Within PBEsol, ZrIrSb [F-43m] is found to have a lowest optical phonon frequency at Γ (imaginary shown as negative) of 173.3 cm^-1, an average electronic part of the relative permittivity of 16.04, a n_∞ (orientational average) of 4.005 and a n_e − n_o of 0.000.